Computed values

formula & space group & system & theory & remark & result \\
\hline
diamond cubic silicon & Fd-3m, No. 227 & interstitial Mg atom (Mg_i), net spin 0 μB at charge +2 and 1 μB at charge +1 & HISS & depends on the cell's size; such values missed their lab check & PL FWHM (0 K, electron capture, initial charge +2) 0.03 eV; emission linewidth at 0 K for hole capture by the +1 charge state 0.03 eV \\
hydrogen-covered GaN(0001) & - & reaction GaCH3(g) + H* → GaH(CH3)* (insertion in a surface bond) at a surface Ga atom, H on three top atoms in four, 1.05 nm² cell & HSE06-D3(BJ)//r2SCAN+rVV10 & not checked against measurements; other bonds change too & reverse barrier height Eb,rev 1.39 eV \\
hydroxylated α-Al2O3(0001), with 15.3 bridging OH per nm² & - & surface O atom (bonded to 2 Al, and to Al of the adsorbate; accepting an H bond from O; level with the adsorbate-free surface's top heavy atom; one of 2 alike) beside the adsorbed product of the step O-H* + O-AlMe2* → (O)2AlMe* + CH4 (earlier: AlMe3 monomer binds at O-H and loses Me as CH4), coverage 0.73 per nm² & HSE06 ΔSCF on r2SCAN+rVV10 geometries & its lab check passed, but had no case like this; the product may have lower forms & O 1s BE (vs. E_vac of the adsorbate-free surface, one-point calibration to experiment) 533.84 eV; binding energy offset of the oxygen 1s photoemission peak from the substrate's own peak -0.32 eV \\
α-cristobalite SiO2(101) with 4.9 single silanols per nm² & - & band of the bend of OH bonded to Si (mixed with the Si-O stretch of OH bonded to Si; the lower in wavenumber of 2 such; one mode per cell) at the reacting site after the step Hf-O-H* + SiCl4 → Hf-O-SiCl3* + HCl (earlier: HfCl4 binds at O-H and loses Cl as HCl, then H2O replaces the grafted group's Cl with OH, releasing HCl (three times)), 1.6 nm² cell & PBEsol & not checked against measurements; a dipole slope is far from the other methods'; the product may have lower forms & absolute IR intensity A per cell (E-field perpendicular to the surface) 9.9 km/mol \\
Cu(111) (clean surface) & - & methoxo(methyl)bis(methylcyclopentadienyl)hafnium adsorbed on a full inhibitor layer of aniline (bound by aniline → C6H6N* + ½ H2; 5.4 per nm²), less one molecule per cell,, 1.48 nm² cell, gas at 10 Pa & transition-state theory on rev-vdW-DF2//r2SCAN+rVV10 & not checked against measurements; with estimated vibrations & log10(θ) at adsorption-desorption equilibrium for the intact molecule, 250 °C, reactions ignored -10.5 \\
the reaction SiF2I2* → SiF2I* + I* on Si-terminated IrSi(011) (axes b < a < c) & - & - & RPBE//rev-vdW-DF2 & the reactant is unbound in this method, so this means little & ETS − EIS, with the adsorbed reactant as initial state 0.19 eV \\
amorphous 1:3:2 indium-gallium-zinc oxide & - & Ga atom (bonded to 4 O; 3.72 Å from the defect) at interstitial H (charge -1; as a hydroxyl; nearest metals Ga at 2.4 Å, Zn at 2.6 Å, In at 2.9 Å, Zn at 3.0 Å and Zn at 3.0 Å) & LAK on r2SCAN geometries & such values missed their lab check; a learned potential made the glass; metals trap two of the electrons, and in HSE06 such forms are almost never as stable as charge +1; includes a lasting rearrangement of the glass & gallium-71 quadrupolar coupling C_Q 27.3 MHz \\
RuAl/Hf0.5Zr0.5O2/RuAl capacitor (polar Pca2_1 (001) film, (110) electrodes, short-circuited) & - & 6 cation planes thick, ordered alloy, CsCl-type RuAl strained to fit the film, abrupt single-domain model, polarization counted from cubic fluorite & spin-polarized r2SCAN+rVV10 on geometries relaxed without spin & the same calculation in HSE06 missed its lab check; the film is so thin that its interfaces distort its middle & electron SBH at the interface on the tail side of the polarization vector 1.62 eV; electron Schottky barrier height with polarization pointing toward the interface 1.52 eV; hole barrier Φh at the interface with negative bound polarization charge 2.98 eV; EF − EV at the interface that the polarisation points towards 3.08 eV \\
cyclo[CH(SiH3)CHCHCHCH] adsorbed on Si-terminated tetragonal MoSi2(112) & - & - & detailed balance with unit sticking on rev-vdW-DF2 & this method missed its lab check on binding energies & log10 k_des (s⁻¹) at 200 °C 0.9; log10 k_des (s⁻¹) at 300 °C 3.9; log10 k_des (s⁻¹) at 400 °C 6.0 \\
slab model of the orthorhombic Pca21 ZrO2 (011) surface (free-standing, 8 cation layers) & - & polar axis c, with 2 H2O taken up on each face per 38 Å² cell & r2SCAN+rVV10 & not checked against measurements; it may have no barrier to the lower form; only metastable & relative change in interlayer spacing from the bulk value for cation layers 1 and 2 (layer 1 at the positive face of the polarisation) -15.8 %; relative change in interlayer spacing from the bulk value for cation layers 2 and 3 (layer 1 at the positive face of the polarisation) 9.3 %; relative change in interlayer spacing from the bulk value for cation layers 3 and 4 (layer 1 at the positive face of the polarisation) -2.5 %; relative change in interlayer spacing from the bulk value for cation layers 4 and 5 (layer 1 at the positive face of the polarisation) 4.0 %; relative change in interlayer spacing from the bulk value for cation layers 5 and 6 (layer 1 at the positive face of the polarisation) -3.7 %; relative change in interlayer spacing from the bulk value for cation layers 6 and 7 (layer 1 at the positive face of the polarisation) 5.7 % \\
HI* → H* + I* on I-precovered Mo(110) (6.2 I atoms/nm²) & - & 1.12 nm² cell & optB88-vdW//rev-vdW-DF2 & not checked against measurements & surface reaction energy ΔE, each adsorbate in its own cell -2.11 eV \\
AlMe3 adsorbed on bare monoclinic WO3(001) & - & coverage 0.92 per nm², intact & HSE06-D3//r2SCAN+rVV10 & not checked against measurements; the gap nearly closes, so it's sensitive to the cell and method; counts from the monomer, though the vapour can be largely dimers; at best metastable, as a reacted form is lower in r2SCAN+rVV10 & adsorption energy (negative if bound) -1.09 eV \\
F on O's site in amorphous In-Ga-Zn oxide (In:Ga:Zn = 4:2:3) & - & at an O site originally bonded to In at 2.07 Å, In at 2.10 Å, In at 2.17 Å, Fermi level at the conduction band minimum, against ½F2 and ½O2 & HISS & a learned potential made the glass; not checked against measurements; one site in one model & formation energy in charge state +1 -1.22 eV \\
reaction SiOCl(OH)(g) → SiCl(OH)(g) + O(g) & - & - & B2GP-PLYP-D3(BJ)//ωB97X-D3(BJ) & not checked against measurements & bond dissociation energy at 0 K 5.54 eV \\
full-Heusler SnHfNi2 & Fm-3m, No. 225 & r2SCAN structure & LAK + Boltzmann transport with a constant relaxation time & the same calculation in r2SCAN missed its lab check on Hall coefficients for a constant mean free path & ordinary Hall coefficient R0 in the weak-field limit at 295 K (negative for electron-like carriers) 2.22 ×10⁻¹⁰ m³/C \\
Ir(111)/double-layer graphene coincidence interface containing O & - & one solute atom per 0.83 nm², matched at 13:16 surface cells, rotated by 13.9°, graphene strained by -0.5% and -0.5% & r2SCAN+rVV10 & not checked against measurements; an idealized interface, with no sites tried inside the graphene & surface segregation energy, substitutional solute in bulk Ir to the Ir fracture surface, negative if bound -3.94 eV \\
monoclinic hafnia & - & Si-C pair (Si_Hf–C_O), charge +3, spin 1/2, on the O site with 3 Hf at a mean 2.08 Å, about C1 symmetry, nucleus: Hf with 6 O at 2.02 to 2.23 Å and 1 C at 2.71 Å, 2.71 Å from the atom with the most spin & HSE06 & - & net spin within the atom's Voronoi cell 0.064 electrons; PAW-sphere p spin population of the atom 0.002 electrons; d-orbital spin population in the atom's PAW sphere 0.044 electrons \\
N on O's site in amorphous InGaZnO4 of low density (4.75 g/cm³) & - & charge +1, as N bonded to an O, with O bonded to Zn at 2.01 Å, In at 2.29 Å, Zn at 2.48 Å, and N bonded to Zn at 1.94 Å, In at 2.16 Å, In at 2.40 Å & r²SCAN & a learned potential made the glass & O-N bond length 1.536 Å; maximum harmonic wavenumber ν̃_max of the defect atoms, host held fixed 716 cm^-1; Bader effective charge of that O -0.88 e; Bader effective charge of that N -0.84 e \\
amorphous In-Ga-Zn oxide (In:Ga:Zn = 1:1:2) & - & O atom (bonded to 3 Zn; to 4 Zn without the defect; 2.08 Å from the defect) at an O vacancy (charge +2; the missing O was bonded to 1 In and 3 Zn; nearest metals Zn at 2.0 Å, Zn at 2.0 Å, Zn at 2.3 Å, In at 2.4 Å and In at 3.3 Å) & r²SCAN & not checked against measurements; a learned potential made the glass; includes a lasting rearrangement of the glass; without the cell's charged background, about 0.2 eV higher per unit of positive charge; with the core hole its sign may differ & initial-state O 1s core-level binding energy shift relative to the O average in the defect-free film -0.29 eV; initial-state ΔBE(O 1s) vs. the same atom without the defect -0.29 eV \\
wurtzite Al0.75Sc0.25N alloyed with La at 12.5% of the cation sites & - & stress-free, one quasi-random Al30Sc12La6N48 cell, single domain & PBEsol & not checked against measurements & stiffness tensor element c11 228 GPa; stiffness tensor element c12 130 GPa; stiffness tensor element c13 114 GPa; stiffness tensor element c33 198 GPa; stiffness tensor element c44 71 GPa \\
single Sn atom on freestanding 1H-WS2 monolayer with an S divacancy formed by removing the top and bottom S atoms of one column & - & - & rev-vdW-DF2 on r2SCAN+rVV10 geometries & the same calculation in r2SCAN+rVV10 missed its lab check & binding energy at the most stable site, relative to the free atom (positive = bound) 2.80 eV; saddle-point energy for permeation relative to the free atom 1.80 eV; ΔE_min (ref. adatom on pristine sheet) -1.77 eV; ΔETS for passing through the sheet (ref. adatom on pristine sheet) 2.83 eV \\
bare TiN(100) & - & bis(tert-butylimido)bis(dimethylamido)molybdenum adsorbed on a full inhibitor layer of 3-hexyne (bound by hexyne → C6H9* + ½ H2; 2.8 per nm²), less one molecule per cell,, 1.78 nm² cell & rev-vdW-DF2//r2SCAN+rVV10 & not checked against measurements & energy of molecular adsorption, with negative values meaning bound -0.90 eV \\
solid Pd(C9H5F5NO)2 (C9H5F5NO has SMILES [O-]C(=Cc1ccccn1)C(F)(F)C(F)(F)F) & - & molecular crystal, space group P21/c, 2 formula units per primitive cell & rev-vdW-DF2 & this method missed its lab check on differences between like compounds; this functional's sublimation energies depend on the pseudopotentials & electronic sublimation energy (no vibrational corrections) 156.1 kJ/mol; sublimation enthalpy at 298 K, estimated as the static lattice energy magnitude minus 2RT 151.1 kJ/mol; E(unrelaxed isolated molecule) − E(crystal per molecule) 161.6 kJ/mol; single-molecule energy change on optimisation in vacuo from the solid-state geometry -5.6 kJ/mol \\
(2×1)-reconstructed Si0.5Ge0.5(100) with each dimer atom capped by one H & - & SiHCl3 adsorbed, 1.22 nm² cell & HSE06-D3(BJ)//r2SCAN+rVV10 & not checked against measurements; one random arrangement of the alloy & energy of molecular adsorption, with negative values meaning bound -0.48 eV \\